Calculated properties

Ag2TiS3 [Cmce, orthorhombic] by r2SCAN+rVV10 => enthalpy of formation -0.80 eV atom⁻¹
Ta5C4N [P63/mmc] by r2SCAN => enthalpy of formation -0.77 eV atom⁻¹